Computed values

monoclinic zirconia, Al-F pair (Al_Zr–F_i), charge -1, spin 1/2, about C1 symmetry, nucleus: Zr with 8 O at 2.05 to 2.36 Å, 2.23 Å from the atom with the most spin by HSE06 (remark: this charge is never the stable one; the isotropic part lacks core polarization) → ⁹¹Zr dipolar hyperfine term T (A∥ = a_iso + 2T) 0.41 MHz